Calculated properties

1. amorphous Ga-Zn oxide (Ga:Zn = 5:1), Ga atom (bonded to 4 O; 3.77 Å from the defect) at interstitial H (charge -1; as a hydroxyl; nearest metals Ga at 2.4 Å, Ga at 2.6 Å, Zn at 2.7 Å, Ga at 3.0 Å and Ga at 3.2 Å): HSE06 on r2SCAN geometries (remark: such values missed their lab check; a learned potential made the glass; metals trap two of the electrons; includes a lasting rearrangement of the glass) gallium-71 quadrupolar coupling C_Q 25.6 MHz
2. surface reaction (CH3)2NNH2(ads) → N(CH3)2(ads) + NH2(ads) on CH2CHCH2-covered Ir(111) (2.9 CH2CHCH2 per nm²), 1.03 nm² cell: rev-vdW-DF2 (remark: the layer rearranges into a higher form than its reference, and a lower one may exist) d(N–N) at the saddle point for the bond being cleaved 1.82 Å, abs(ν_imag) at the TS, rigid slab 338 cm-1, net Bader charge of the adsorbate at the transition state 0.09 e, zero-point vibrational energy correction to the forward reaction barrier -0.07 eV
3. uncovered Ge(100)-p(2×2) with buckled surface dimers, reaction ZrCl4 → ZrCl3* + Cl* (dissociative adsorption), 1.28 nm² cell: r2SCAN+rVV10 (remark: this method missed its lab check on barriers) activation barrier from the adsorbed state 0.18 eV, ΔE‡ measured from the infinitely separated reactants -1.00 eV, reverse activation barrier Ea(rev) 0.01 eV
4. amorphous In-Ga-Zn oxide (In:Ga:Zn = 5:1:3), O atom (bonded to 4 In; 2.56 Å from the defect) at an O vacancy holding one H (charge -1; as H on metal; the missing O was bonded to 3 In and 1 Zn; nearest metals In at 1.6 Å, In at 2.0 Å, Zn at 2.1 Å, In at 2.7 Å and In at 3.4 Å): HSE06 on r2SCAN geometries (remark: such values missed their lab check; a learned potential made the glass; it may ionize in a larger cell; metals trap two of the electrons, and in HSE06 such forms are almost never as stable as charge +1) ¹⁷O quadrupole coupling C_Q (eQV_zz/h) -0.65 MHz
5. (111) surface of SrF2, reaction Sr(acnac)2* → Sr vacancy + Sr(acnac)2(g) (acnac = 4-iminopent-2-en-2-olate) at a top Sr atom (originally bonded to 7 F), 1.29 nm² cell: RPBE//r2SCAN+rVV10 (remark: not checked against measurements) energy to desorb the etch product 1.87 eV
6. hydroxylated monoclinic HfO2(-111) surface (2.3 terminal OH/nm², 2.3 bridging OH/nm²), surface Hf atom (bonded to 7 O; 1.8 Å below the adsorbate-free surface's top heavy atom) beside intact adsorbed TaF5, coverage 0.76 per nm²: r2SCAN on r2SCAN+rVV10 geometries (remark: partly dissociated, with a bond stretched by over 18%; a bond of the surface opens) ground-state partial charge on Hf from Bader analysis 2.66 e, final-state Bader charge of Hf, including the core-hole charge 2.82 e
7. reactant complex (RC) for RuCl4 + HN(CH3)2 → Ru(N(CH3)2)Cl3 + HCl (protolysis, gas phase), singlet: PW6B95-D3(BJ)//ωB97X-D3(BJ) (remark: not checked against measurements; a ground state's spin is unsure; spin-contaminated) enthalpy change from the free reactants at 298 K -118.0 kJ/mol
8. MgZn3Se4 (#215), point defect Ca_Zn, an ordered alloy: r2SCAN with HSE06 band edges only stable charge state 0.00 e
9. TaB2 (#191), point defect Sb_B: PBEsol on r2SCAN geometries (remark: not checked against measurements) solution energy of Sb relative to bulk Sb and bulk B 10.49 eV
10. Nb2N (#162), vacancy-mediated germanium diffusion, on Nb's site, paired with a vacancy of Nb: r²SCAN (remark: this method missed its lab check) activation energy of diffusion at a fixed vacancy concentration 2.45 eV
11. gas-phase ligand exchange Ti(N(CH3)2)2Cl2 + Si2H6 → TiH(N(CH3)2)Cl2 + CH3N(CH3)SiH2SiH3: r2SCAN-D4//ωB97X-D3(BJ) (remark: not checked against measurements; the saddle lies below the separated products) 298 K activation enthalpy for the singlet channel measured from the separated-reactant asymptote 48.9 kJ/mol
12. the gas-phase dissociation Ti(tBu)(OMe)3 → Ti(OMe)3 + tBu: B2GP-PLYP-D3(BJ)//ωB97X-D3(BJ) (remark: not checked against measurements) BDE at 0 K 2.21 eV
13. perovskite SrZrO3:La,Li (1 La_Sr + 1 Li_Sr per 8 f.u.), lowest arrangement found, stress-free, space group Pm, pseudocubic axes a ≤ b ≤ c: LDA (remark: the same calculation in r2SCAN+rVV10 missed its lab check; the cell is polar, so this may be a frozen ferroelectric's response) soft phonon frequency for polarization along a 92 cm-1, soft phonon frequency for polarization along b 221 cm-1, c-axis soft-mode frequency 212 cm-1, soft-mode fraction of the ionic dielectric constant along a 0.25, Δε_soft/ε_ion along b 0.14, relative weight of the soft mode in the phonon part of the permittivity (E ∥ c) 0.24
14. CH3F on the (101) face of Al/Cu-terminated θ-CuAl2: r2SCAN+rVV10//rev-vdW-DF2 (remark: the same calculation in rev-vdW-DF2 missed its lab check) adsorption energy (negative values indicate binding) -0.23 eV, formation energy (gas-phase references: CH4, HF, H2) 0.97 eV
15. a-GaZnO (Ga:Zn = 2:1), Ga atom (bonded to 4 O; 3.76 Å from the defect) at an O vacancy holding two H (charge 0; as two H on metals; the missing O was bonded to 2 Ga and 2 Zn; nearest metals Ga at 2.2 Å, Ga at 2.4 Å, Zn at 2.5 Å, Zn at 2.6 Å and Ga at 3.6 Å): HSE06 on r2SCAN geometries (remark: such values missed their lab check; a learned potential made the glass) gallium-71 quadrupolar coupling C_Q 13.0 MHz
16. anatase (TiO2), Mg_Ti-H_i associate, charge 0, spin 1/2, about Cs symmetry, nucleus: Ti with 6 O at 1.84 to 2.06 Å, 2.06 Å from the atom with the most spin, the higher in isotropic coupling's size of 2 such: r2SCAN on HSE06 geometries (remark: this charge is never the stable one; in a test radical the isotropic part was over 25% off the all-electron value) isotropic hyperfine parameter a for ⁴⁷Ti 4.99 MHz, dipolar hyperfine constant T for ⁴⁷Ti (A∥ = a_iso + 2T) -0.23 MHz
17. Ni interstitial in a-LaAlO3, charge +2, mean over cells: r²SCAN (remark: a learned potential made the glass) Ni Bader charge, initial configuration of migration 1.10 e, N↑ − N↓ in the initial state of migration 1 μ_B, closest-atom distance from Ni at the starting site for migration 1.89 Å, strain energy of the amorphous host at the initial state of the hop 3.66 eV
18. GaN, Al_Ga-N_i associate, charge +3, C3v symmetry, local vibrational mode: the 5th highest of 6, in a phonon gap: r²SCAN modal KE fraction (N neighbour, 2.18 Å from defect Al) 0.55, fraction of the mode's kinetic energy localized on the defect's Al atom 0.14, fraction of the mode's kinetic energy on one N atom 1.12 Å from the defect N atom 0.07, fraction of the mode's kinetic energy localized on the defect's N atom 0.06, squared amplitude of the normalized mass-weighted eigenvector on a Ga atom 2.68 Å from the defect Al, largest of 3 such values 0.02, 2nd highest kinetic energy distribution (KED) fraction among the 3 gallium atoms 2.68 Å from the defect's aluminum 0.02
19. stibnite (Sb2S3), point defect C_i: r2SCAN+rVV10 with HSE06 band edges (remark: a lower state may be missing; a further charge may be stable) highest stable charge state 4 e, lowest stable charge state -2 e
20. amorphous InGaZnO4 with 6.9 OH per nm², reaction O-SnCl3* + H2O → O-SnCl2(OH)* + HCl (co-reactant's ligand exchange; following O-H* + SnCl4 → O-SnCl3* + HCl; the grafted Sn is bonded to one O and one OH of the surface), 1.16 nm² cell: rev-vdW-DF2//r2SCAN+rVV10 (remark: not checked against measurements; one patch of a glass that a learned potential made) ΔE_rxn (separated reactants → separated products) 0.35 eV
21. amorphous 4:1:1 indium-gallium-zinc oxide, O atom (bonded to 2 In and 1 Zn; 3.12 Å from the defect) at interstitial H (charge +1; as a hydroxyl; nearest metals Ga at 2.6 Å, In at 2.6 Å, In at 2.8 Å, In at 3.0 Å and In at 3.3 Å): r²SCAN (remark: not checked against measurements; a learned potential made the glass; the structure isn't a minimum in HSE06; includes a lasting rearrangement of the glass; without the cell's charged background, about 0.2 eV higher per unit of positive charge; with the core hole its sign may differ) initial-state ΔBE(O 1s) vs. the O mean in the defect-free film -0.48 eV, initial-state ΔBE(O 1s) vs. the same atom without the defect 0.28 eV
22. NiSi2 (Fm-3m), O migration by the interstitial mechanism, at the highest saddle for diffusion in three dimensions, O next to 3 Si and 1 Ni: r²SCAN O Bader charge -1.64 e, V_Bader(O) 10.5 Å^3
23. hafnon (HfSiO4), Al_Si-Ti_Hf associate, charge +2, spin 3/2, about C1 symmetry, nucleus: O with 1 Si at 1.63 Å, 1 Hf at 2.27 Å and 1 Ti at 2.30 Å, 4.04 Å from the atom with the most spin: HSE06 ¹⁷O hyperfine coupling (Axx + Ayy + Azz)/3 -24.7 MHz, ¹⁷O dipolar hyperfine coupling T (A∥ = a_iso + 2T) -18.0 MHz, quadrupolar coupling constant χ of oxygen-17 4.35 MHz, η 0.77, site spin magnetisation (Voronoi-cell integration) 0.347 electrons, s-orbital spin population in the atom's PAW sphere 0.011 electrons
24. rhombohedral perovskite LaAlO3, point defect Sr_La, in its lowest form at each charge: HSEsol (remark: rough, as the host's stress is far from linear; not checked against measurements) charge-state -1 relaxation volume, Fermi level pinned to the valence band edge 0.2 Å^3, relaxation volume (charge state -1, electron reservoir at the CBM) 2.0 Å^3, ∂E^f/∂ε_biax, (001) plane, tensile ε > 0, q = -1, EF = VBM 11 meV/%, strain coefficient of the formation energy for uniaxial stress along [100], tension positive, charge state q = -1, EF = VBM 2 meV/%